DFT results

compound & system & functional & remark & result \\
\hline
bare Co(0001) surface & MoCl5 adsorbed on a full inhibitor layer of butanethiol (bound by BuSH → C4H9S* + ½ H2; 6.1 per nm²), A = 1.47 nm², P = 10 Pa & transition-state theory on r2SCAN+rVV10 & not checked against measurements; the adsorbed precursor is ionized, so this holds only at about one per cell; with estimated vibrations & log10 of the equilibrium fractional coverage by the intact molecule, ignoring reactions (400 °C) -4.6 \\
bare TiN(100) slab & Mo(CO)6 adsorbed on a full inhibitor layer of benzenethiol (bound by PhSH → C6H5S* + ½ H2; 2.8 per nm²), less one molecule per cell,, A = 1.78 nm², P = 10 Pa & transition-state theory on rev-vdW-DF2//r2SCAN+rVV10 & not checked against measurements; its electronic state is in doubt; with estimated vibrations & log10 of the equilibrium fractional coverage by the intact molecule, ignoring reactions (250 °C) -7.1 \\
bare Cu(111) & Co(CO)3(NO) adsorbed on a full inhibitor layer of butanethiol (bound by BuSH → C4H9S* + ½ H2; 6.1 per nm²), 1.48 nm² cell, gas at 10 Pa & transition-state theory on optB88-vdW//r2SCAN+rVV10 & not checked against measurements; with estimated vibrations & log10 of the equilibrium fractional coverage by the intact molecule, ignoring reactions (250 °C) -9.3 \\
amorphous SiO2 with 4.1 OH per nm² & tris(methylcyclopentadienyl)yttrium adsorbed on a full inhibitor layer of (dimethylamino)trimethylsilane (bound by SiMe3(NMe2) + H* → SiC3H9* + C2H7N; 2.8 per nm²), 1.45 nm² cell, gas at 10 Pa & transition-state theory on optB88-vdW//r2SCAN+rVV10 & not checked against measurements; one patch of a glass that a learned potential made; the slab has a lower form; with estimated vibrations & log10 of the equilibrium fractional coverage by the intact molecule, ignoring reactions (250 °C) -5.2 \\
model native oxide of Mo: a-MoO$_{3}$, 4.1 OH nm⁻² & MoO2Cl2 adsorbed on a full inhibitor layer of bis(dimethylamino)dimethylsilane (bound by SiMe2(NMe2)2 + H* → SiC4H12N* + C2H7N; 2.0 per nm²), less one molecule per cell,, A = 1.46 nm², P = 10 Pa & transition-state theory on r2SCAN+rVV10 & not checked against measurements; one patch of a glass that a learned potential made; with estimated vibrations & log10 of the equilibrium fractional coverage by the intact molecule, ignoring reactions (400 °C) -7.7 \\
bare W(110) & tricarbonyl(cycloheptatriene)molybdenum adsorbed on a full inhibitor layer of 3-hexyne (bound by hexyne → C6H9* + ½ H2; 3.4 per nm²), less one molecule per cell,, 1.48 nm² cell, gas at 10 Pa & transition-state theory on r2SCAN+rVV10 & not checked against measurements; it binds more strongly between the inhibitors; with estimated vibrations & log10 of the equilibrium fractional coverage by the intact molecule, ignoring reactions (250 °C) -7.7 \\
non-crystalline HfO$_{2}$ with 6.7 surface OH groups per square nanometer & tetrakis(dimethylamido)hafnium adsorbed on a full inhibitor layer of benzotriazole (bound by benzotriazole + OH* → C6H4N3* + H2O; 4.2 per nm²), A = 1.19 nm², P = 10 Pa & transition-state theory on r2SCAN+rVV10 & not checked against measurements; one patch of a glass that a learned potential made; with estimated vibrations & log10 of the equilibrium fractional coverage by the intact molecule, ignoring reactions (250 °C) -7.9 \\
bare Mo(110) & MoO2Cl2 adsorbed on a full inhibitor layer of pyridine (bound by pyridine → C5H4N* + ½ H2; 4.6 per nm²), 1.54 nm² cell, gas at 10 Pa & transition-state theory on r2SCAN+rVV10 & not checked against measurements; it binds more strongly between the inhibitors; the adsorbed precursor is ionized, so this holds only at about one per cell; with estimated vibrations & log10 of the equilibrium fractional coverage by the intact molecule, ignoring reactions (400 °C) -3.6 \\
bare Ru(0001) surface & H2 adsorbed on a full inhibitor layer of 1-hexyne (bound by BuCCH → C6H9* + ½ H2; 6.3 per nm²), A = 1.57 nm², P = 10 Pa & transition-state theory on optB88-vdW//r2SCAN+rVV10 & r2SCAN+rVV10 missed its lab check on layers' densities and losses & log10 of the equilibrium fractional coverage by the intact molecule, ignoring reactions (250 °C) -6.6 \\
clean c-TaN(100), distorted & Mo(C6H6)2 adsorbed, A = 1.54 nm², P = 10 Pa & transition-state theory on r2SCAN+rVV10 & not checked against measurements; a lower, reacted state exists; a structure isn't fully relaxed; the ideal slab's distortion is peculiar to this cell & log10 of the equilibrium fractional coverage by the intact molecule, ignoring reactions (250 °C) -1.6 \\
Ge(100)-2×1:H, with a single H on every dimer atom & (tert-butyl)phosphine adsorbed, A = 1.28 nm², P = 10 Pa & transition-state theory on rev-vdW-DF2//r2SCAN+rVV10 & not checked against measurements & log10 of the equilibrium fractional coverage by the intact molecule, ignoring reactions (250 °C) -9.8 \\
amorphous Al2O3 with 7.2 OH per nm², carrying the product of O-H* + MoCp2H2 → O-MoH2(C5H5)* + CpH & H2 adsorbed, A = 1.11 nm², P = 10 Pa & transition-state theory on r2SCAN+rVV10 & not checked against measurements; one patch of a glass that a learned potential made; the slab has a lower form & log10 of the equilibrium fractional coverage by the intact molecule, ignoring reactions (250 °C) -7.4 \\
disordered RuO$_{2}$ layer on Ru(0001), with 3.8 OH per nm² (a model of ruthenium's native oxide) & HfCl4 adsorbed on a full inhibitor layer of pyridine (bound by pyridine → pyridine*; 1.9 per nm²), less one molecule per cell,, A = 1.57 nm², P = 10 Pa & transition-state theory on optB88-vdW//r2SCAN+rVV10 & not checked against measurements; a better pose may have been missed; its electronic state is in doubt; one patch of a glass that a learned potential made; with estimated vibrations & log10 of the equilibrium fractional coverage by the intact molecule, ignoring reactions (250 °C) 0.0 \\
β-Si3N4(0001) with 6.0 Cl and 6.0 NH per nm² & RuO4 adsorbed, 1.50 nm² cell, gas at 10 Pa & transition-state theory on HSE06-D3(BJ)//r2SCAN+rVV10 & not checked against measurements & log10 of the equilibrium fractional coverage by the intact molecule, ignoring reactions (250 °C) -8.6 \\
bare Pt(111) surface & MoO2Cl2 adsorbed on a full inhibitor layer of butanal (bound by butanal → C4H7O* + ½ H2; 5.4 per nm²), A = 1.67 nm², P = 10 Pa & transition-state theory on optB88-vdW//r2SCAN+rVV10 & not checked against measurements; the reference layer relaxed to a lower form; with estimated vibrations & log10 of the equilibrium fractional coverage by the intact molecule, ignoring reactions (400 °C) -9.7 \\
native oxide of Co metal (wurtzite CoO(0001) model, 5.7 bridging OH groups per nm²) & trimethoxy(propyl)silane adsorbed, A = 1.40 nm², P = 10 Pa & transition-state theory on optB88-vdW//r2SCAN+rVV10 & not checked against measurements; includes a rearrangement of the surface; this method nearly closes the oxide's gap & log10 of the equilibrium fractional coverage by the intact molecule, ignoring reactions (250 °C) -5.3 \\